Formula	Symmetry	Theory	Formation energy referenced to the I$\bar{4}$m2 phases of LaSi$_{2}$NbO$_{8}$ and LaGe$_{2}$NbO$_{8}$ [meV atom⁻¹]
tetragonal LaSiGeNbO$_{8}$	I$\bar{4}$m2	BLYP	11.90